Simulation summary

DFT-r2SCAN run on PdAsSe (P213) (remark: metallic, and in good metals electrons carry most of the heat) finished: electronic heat conductivity λe at 300 K by the Wiedemann–Franz–Lorenz law = 18 W/mK, B/G = 2.66, speed of longitudinal sound waves = 4.58 km/s, transverse wave speed cT = 2.29 km/s, mean sound speed = 2.57 km/s, Debye characteristic temperature = 285 K, amorphous limit of the lattice thermal conductivity = 0.71 W/mK